rock-salt MgS, holes / HSE06 + SOC / Seebeck coefficient at 300 K (doping 1e+18 per cm³): 623 μV/K / Seebeck coefficient at 300 K (doping 1e+19 per cm³): 426 μV/K / Seebeck coefficient at 300 K (doping 1e+20 per cm³): 240 μV/K / Seebeck coefficient at 300 K (doping 1e+21 per cm³): 94 μV/K